r2SCAN+rVV10//rev-vdW-DF2 run on elementary step CH3N* + * → CH3* + N* on CoSi2(111) with Si termination (remark: not checked against measurements; the surface itself rearranges) finished: reaction energy at infinite separation of the adsorbed species = 0.07 eV
r2SCAN+rVV10 run on otherwise H-covered Si(001) with a (2×1) reconstruction, reaction BCl3(g) → BCl2* + Cl* (dissociative adsorption) at the two atoms of one dimer (bare Si and bare Si), 2.36 nm² cell finished: change in zero-point energy from the separated reactants to the product = 0.03 eV
LDA on r2SCAN+rVV10 geometries run on free-standing Hf0.5Zr0.5O2 slab (parent phase: polar orthorhombic Pca21, orientation: (111), cation layers: 5), polar axis c, Hf and Zr in alternate planes, at +1.5% biaxial strain, bare (remark: not checked against measurements) finished: energy of the corresponding bulk at the same strain with respect to unstrained monoclinic (P21/c) bulk = 79.2 meV per cation, difference in vacuum energy level, positively poled face minus negatively poled face = -1.16 eV
RPBE//r2SCAN+rVV10 run on (10-14)-oriented MgCl2 surface, reaction Mg* + 2 Cl* + NMe3(g) → Mg vacancy + MgCl2(NMe3)(g) at a top Mg atom (originally bonded to 5 Cl), 1.56 nm² cell (remark: not checked against measurements) finished: overall reaction energy per removed atom = 1.01 eV
r2SCAN-D4//ωB97X-D3(BJ) run on gas-phase dissociative ionization e⁻ + RuCpEt(CO)2 → RuCp(CO)2 + C2H5⁺ + 2 e⁻ (remark: not checked against measurements) finished: thermodynamic threshold (T = 0 K) = 10.33 eV
r2SCAN-D4//PBE0-D3(BJ) run on gas-phase reaction Pt(hfac)2 → Pt(hfac) + hfac, hfac: hexafluoroacetylacetonato (remark: not checked against measurements) finished: bond dissociation enthalpy, ΔH_298 = 493.8 kJ/mol
vdW-DF2 run on SF4 adsorbed on the clean NiSi(010) surface, indexed in the Pnma setting with b shortest, coverage 0.89 per nm², intact (remark: not checked against measurements; the thin slab distorts; the surface is metastable, as it has a lower form; at best metastable, as a reacted form is lower in r2SCAN+rVV10) finished: adsorption energy, negative when adsorption is favourable = -0.81 eV
ωB97M-V//ωB97X-D3(BJ) run on the gas-phase dissociative electron attachment e⁻ + HfMe(NMe2) → HfMe + NMe2⁻ (remark: not checked against measurements; the spin-orbit correction may lower a closed shell slightly too much) finished: thermodynamic threshold (T = 0 K) = 3.46 eV